Simulation summary

HSE06 + spin-orbit coupling run on Li5AlS4 (P21/m), electrons finished: thermopower at 600 K for a doping level of 1e+18 cm⁻³ = -567 uV/K, thermopower at 600 K for a doping level of 1e+19 cm⁻³ = -372 uV/K, thermopower at 600 K for a doping level of 1e+20 cm⁻³ = -200 uV/K, thermopower at 600 K for a doping level of 1e+21 cm⁻³ = -71 uV/K
DFT-r2SCAN run on Rb3Ta(O2)4 (I-42m) finished: Rb root mean square displacement (1D RMSD) at 298 K = 0.157 Å, Ta root mean square displacement (1D RMSD) at 298 K = 0.099 Å, O root mean square displacement (1D RMSD) at 298 K = 0.140 Å